DFT results

MgIn2Sn (P4/mmm) by r²SCAN => width of hyperbolic range 0.00 eV, mean interband ε2 from 800 to 2500 nm 63
SrPd4Zn6 (P-6m2) by r²SCAN => width of hyperbolic range 0.00 eV, mean interband ε2 from 800 to 2500 nm 46